Calculations on HfI$_{4}$ adsorbate on a clean TiN(100) substrate (molecularly adsorbed at 0.86 per nm²) with vdW-DF2 yield a shortest bond length between an Hf atom of the adsorbate and an N atom of the surface of 2.07 Å. With rev-vdW-DF2, we obtain for HfCpN adsorbed on Hf/N-terminated HfN(100) (remark: the program warned about an electronic state) a closest Hf(ads)–N(surf) contact of 2.15 Å, a minimum Hf-Hf bond length between adsorbate and surface of 2.99 Å, a closest C(ads)–Hf(surf) contact of 2.79 Å, a closest N(ads)–Hf(surf) contact of 1.95 Å, a d$_{max}$(Hf-C) within the adsorbate of 2.65 Å and a length of the longest C-C bond within the adsorbed species of 1.43 Å. Calculations on HfCl$_{4}$ adsorbate on NH$_{2}$/NH-terminated β-Si$_{3}$N$_{4}$(10$\bar{1}$0) (4.5 NH$_{2}$ nm⁻², 4.5 NH nm⁻²) (molecularly adsorbed at 0.76 per nm²) with r²SCAN+rVV10 yield a shortest bond length between an Hf atom of the adsorbate and an N atom of the surface of 2.30 Å, a shortest N-H···Cl hydrogen bond length, from surface H to acceptor Cl of 2.38 Å and a largest adsorption-induced change in Hf-Cl bond length of 0.172 Å.